Calculated properties

formula, method, remark, "E_ads at the step foot (vs. free atom, negative = bound) [eV]"
"single manganese adatom at an A-type step, with its square microfacet, on Cu(111)", PBEsol, the same calculation in r2SCAN+rVV10 missed its lab check on metal adatoms, -3.593
isolated Bi atom adsorbed at the B-type ledge of Pd(111) (triangular microfacet geometry), r2SCAN+rVV10, this method missed its lab check on metal adatoms; the slab's magnetism may be an artefact, -4.976
"single bismuth adatom at an A-type step, with its square microfacet, on Rh(111)", PBEsol, the same calculation in r2SCAN+rVV10 missed its lab check on metal adatoms, -5.602